rhombohedral Al7As5Sb2 (space group R3m), under 3 GPa
functional: r2SCAN
frequency of the lowest Γ-point optical mode (negative values denote imaginary frequencies): 36.34 cm-1